Simulation summary

formula & symmetry & case & functional & remark & result \\
\hline
CdK$_{2}$SiS$_{3}$Te & No. 8 & - & hybrid DFT (HSE06) & - & calculated band gap 2.15 eV \\
BaTa2O6 & P-31m & - & BLYP & doubtful & electron band mass 4.92 m_0 \\
Zn$_{2}$Cd$_{2}$MgTe$_{5}$ & No. 119 & - & DFT (r2SCAN) & - & hole conductivity effective mass (directional harmonic mean) 0.284 m_0 \\
SnCoGd$_{3}$ & No. 221 & - & DFT-PBEsol & - & elastic constant C$_{44}$ 30.11 GPa; max. atomic spin moment m$_{s}$ 6.872 μB; ν (Hill average) 0.272; polycrystalline longitudinal sound velocity 3.386 km/s; polycrystalline transverse sound velocity 1.894 km/s; Debye temperature (elastic) 212.4 K \\
RbTlS & R3m & - & DFT (r2SCAN) & - & lattice parameter a 4.346 Å; lattice constant c 18.92 Å; density 5.181 g/cm^3; average distance from each atom to its closest neighbor 2.989 Å \\
BiLu$_{2}$Te & No. 12 & - & optPBE-vdW & - & cell volume per atom 29.3 A^3/atom \\
GaInYLa & No. 99 & - & DFT-PBEsol & - & resistivity ρ at 300 K 50.5 μΩ-cm \\
ScTiP2 & R-3m & - & BEEF-vdW & - & density of electronic states g(E) within roughly 0.2 eV on either side of the Fermi level 0.543 states/eV per atom; average band velocity magnitude at E$_{F}$ 4.113 10⁵ m/s \\
HfMg & P4/nmm & - & DFT-PBEsol & - & density of electronic states g(E) within roughly 0.2 eV on either side of the Fermi level 0.517 states/eV per atom; average band velocity magnitude at E$_{F}$ 4.318 10⁵ m/s; orientationally averaged unscreened plasma frequency 3.982 eV; Drude ħω_p (ab-plane component) 4.400 eV; c-axis Drude plasma frequency 2.974 eV; mean ρ$_{0}$ × λ over crystal directions 18.80 10⁻¹⁶ Ω m² \\
Zn$_{2}$V$_{6}$C & No. 139 & - & DFT-PBEsol & - & compression modulus 196 GPa \\
Al$_{2}$ZnCu$_{3}$ & No. 123 & - & HISS & - & density of electronic states g(E) within roughly 0.2 eV on either side of the Fermi level 0.157 states/eV per atom \\
RhScLa & No. 129 & - & PET-MAD-S 1.6 (machine-learned potential) & doubtful: it relaxed to a cell whose proportions differ from the given one's by over 8%; without LO-TO splitting & maximum zone-center phonon frequency (no LO-TO splitting) 236 cm⁻¹ \\
PdWHf$_{2}$ & No. 123 & +4.5% uniaxial strain along [110] & DFT (r2SCAN) & without LO-TO splitting & maximum zone-center phonon frequency (no LO-TO splitting) 168 cm⁻¹ \\
CoAuIn3 & P3m1 & at 6 GPa & DFT-PBEsol & - & phonon contribution to the basal-plane electrical resistivity at 300 K 7.719 μΩ-cm; c-axis resistivity due to electron-phonon scattering at 300 K 15.66 μΩ-cm; dimensionless electron–phonon coupling λ$_{el}$-ph 0.135; electron mean free path at 300 K 20.76 nm \\
RbLiSe & P4/nmm & - & PET-OMAD-S (machine-learned potential) & - & heat of formation -1.20 eV/atom \\
Ag$_{2}$TeCl$_{6}$ & No. 148 & - & HSE12 & - & calculated band gap 3.77 eV \\
Au$_{2}$CuV & No. 119 & - & DFT-PBEsol & not the ground state & lowest zone-center optical phonon frequency (negative if imaginary) 120.6 cm⁻¹ \\
Ti$_{2}$CaN$_{3}$ & No. 71 & - & DFT-PBEsol & - & polycrystalline longitudinal sound velocity 8.666 km/s; polycrystalline transverse sound velocity 4.935 km/s; Debye temperature (elastic) 721.3 K \\
ZnAgPd & No. 107 & - & DFT (r2SCAN) & doubtful & lattice parameter a 2.930 Å; lattice constant c 10.59 Å; mean distance between the silver site and the 12 closest atoms 2.845 Å \\
Al$_{3}$Ir$_{3}$Ti$_{2}$HfMg$_{3}$ & No. 44 & - & PET-OMAD-S+D3(BJ) (machine-learned potential) & - & heat of formation -0.61 eV/atom \\
AlNbO$_{4}$ (aluminum niobate) & No. 119 & +2% biaxial strain in the (001) plane & hybrid DFT (HSE06) & - & calculated band gap 3.08 eV \\
CaAgSCl & R-3m & on the lattice of CaAgSeCl & HSE06+D3 & without LO-TO splitting & maximum zone-center phonon frequency (no LO-TO splitting) 291 cm⁻¹ \\
NiTiBaAs$_{2}$ & No. 119 & - & DFT-PBEsol & without LO-TO splitting & maximum zone-center phonon frequency (no LO-TO splitting) 317 cm⁻¹ \\
AlGa$_{3}$N$_{3}$As & No. 6 & +2.4% biaxial strain in the (001) plane & WC & - & density of electronic states g(E) within roughly 0.2 eV on either side of the Fermi level 0.046 states/eV per atom \\